{"compound": "AlP3", "space_group": "R-3m", "system": "(10-11) surface, 10.2 Å film", "method": "r2SCAN meta-GGA", "ionization potential [eV]": 4.81}
{"compound": "VGe₂O₆", "space_group": "C2/c", "system": "(001)-oriented surface, 5.2 Å film", "method": "DFT-LDA", "ionization potential [eV]": 6.10}
{"compound": "Ge3SSeTe", "space_group": "Cm", "system": "(010) surface, 7.9 Å film", "method": "GGA-PBEsol", "ionization potential [eV]": 4.83}
{"compound": "ordered W₀.₅Mo₀.₅S₁.₅Se₀.₅", "system": "V_Se× in a sheet, 36-atom cell", "method": "HSE06 hybrid DFT", "remark": "doubtful", "ionization potential [eV]": 6.26}